Calculated properties

LaMnNiGe2 in I-4m2 by DFT-r2SCAN → magnetic moment 0.83 Bohr magnetons per atom
AuZnCuF₆ in C2/c by DFT-r2SCAN → magnetic moment 0.00 Bohr magnetons per atom
Sr3GaTi2O9 in P-3m1 by DFT-r2SCAN → magnetic moment 0.06 Bohr magnetons per atom
RbIn2PuI6 in R3 by r2SCAN+rVV10 → magnetic moment 0.00 Bohr magnetons per atom
VCrY₂O₈ in F222 by r2SCAN+U → magnetic moment 0.08 Bohr magnetons per atom
CrTe₃ in P2₁/c by r2SCAN+rVV10 → magnetic moment 0.00 Bohr magnetons per atom
Ti3Fe8Pt in P3m1 by DFT-r2SCAN → magnetic moment 1.34 Bohr magnetons per atom
W2Co3Rh3 in P-6m2 by DFT-r2SCAN → magnetic moment 0.00 Bohr magnetons per atom
SnWV in I4/mmm by DFT-r2SCAN → magnetic moment 0.26 Bohr magnetons per atom
V₂In₂O₇ in Fd3̄m by r2SCAN+U → magnetic moment 0.18 Bohr magnetons per atom
Ni₆Fe₃Cr in P2₁/m by DFT-r2SCAN → magnetic moment 1.52 Bohr magnetons per atom
AmBaF₅ in C2/c by DFT-r2SCAN → magnetic moment 0.00 Bohr magnetons per atom
PaTlLiTe₃ in P2₁/m by r2SCAN+rVV10 → magnetic moment 0.00 Bohr magnetons per atom
PuNaCsO₃ in P2₁/m by DFT-r2SCAN → magnetic moment 0.67 Bohr magnetons per atom
IrRu₂V₅ in I4/mmm by DFT-r2SCAN → magnetic moment 0.18 Bohr magnetons per atom
MgCeSi₂ in I4₁/amd by DFT-r2SCAN → magnetic moment 0.00 Bohr magnetons per atom